We ran DFT-r2SCAN on an O atom (bonded to 3 In; 3.32 Å from the defect) at an O vacancy holding one H (charge +1; as H on metal; the missing O was bonded to 2 In and 2 Zn; nearest metals Zn at 2.0 Å, In at 2.2 Å, In at 2.2 Å, Zn at 2.5 Å and Zn at 3.5 Å) in amorphous mixed oxide of indium, gallium and zinc in the atomic proportions 2:1:1 (remark: not checked against measurements; a learned potential made the glass; without the cell's charged background, about 0.2 eV higher per unit of positive charge; with the core hole its sign may differ) and found that its O 1s binding energy shift in the initial-state approximation, relative to the O mean in the pristine film is -0.29 eV and its initial-state chemical shift of the O 1s XPS binding energy from the same atom's defect-free value is 0.14 eV.
We ran DD-RSH-CAM on Na incorporated on the Zn sublattice in zinc-blende ZnSe [F4̄3m, no. 216] (remark: this charge state isn't settled) and found that its Na–Se nearest-neighbour bond length for charge 0 is 2.61 Å, its displacement of Na from the lattice site in charge state 0 is 0.17 Å, its Na–Se nearest-neighbour bond length for charge -1 is 2.59 Å and its displacement of Na from the lattice site in charge state -1 is 0.02 Å.
When a complex of Ga on a lattice site and B on a lattice site in diamond cubic Si [Fd3̄m, no. 227] (most stable geometry for each charge state) is calculated with DFT-HSE06 (remark: the spin is unsure; it may have changed its form), the formation energy relative to the unstrained crystal at -2% biaxial strain in the (001) plane, most stable orientation, defect charge 0 is -191 meV.
When a Zn atom (neighbours O at 1.89, 1.92, 1.95 and 2.09 Å; nearest metal Ga at 2.91 Å; 2.39 Å from the defect) at interstitial H (charge +1; as a hydroxyl; nearest metals Zn at 2.4 Å, Zn at 2.6 Å, In at 2.7 Å, In at 2.7 Å and In at 2.8 Å) in amorphous In-Ga-Zn oxide (In:Ga:Zn = 2:2:1) is calculated with HSE06 ΔSCF on r²SCAN geometries (remark: not checked against measurements; a learned potential made the glass; without the cell's charged background, about 0.2 eV higher per unit of positive charge), the Zn 2p core-level binding energy shift relative to the Zn average in the defect-free film is 0.11 eV.